Simulation summary

crystal & space group & system & method & remark & result \\
\hline
Ru & P6$_{3}$/mmc, hexagonal & Si substituting for Ru at the I2 intrinsic stacking fault on (0001) & r2SCAN meta-GGA & - & Bader charge of Si at the site nearest the fault plane 0.26 e; nearest-neighbor distance of Si on the site nearest the fault plane 2.676 Å; Q$_{Bader}$(Si), far from the fault 0.34 e; Si nearest-neighbour distance far from the fault plane 2.634 Å; relaxation volume at a bulk-like site far from the fault plane -0.9 Å^3 \\
α-cristobalite SiO$_{2}$(101) surface with 4.9 single silanol groups per nm² & - & surface Si atom (bonded to 3 O, and to Si of the adsorbate; 1.7 Å below the adsorbate-free surface's top heavy atom) beside reacted SiH2 (turned into H3OSi (with OH from the slab, on Si)), coverage 0.61 × 10¹⁴ cm⁻² & r²SCAN on r²SCAN+rVV10 geometries & other products may be lower & atoms-in-molecules (AIM) charge on Si in the ground state 2.20 e; QTAIM charge of Si in the presence of the core hole, including the hole's charge 2.17 e \\